Computed values

hybrid DFT (HSE06) run on YWN3(110) surface in C2/c, No. 15, top layer a half layer of N, then Y, from the bulk band edges finished: ionization potential (IP) = 6.47 eV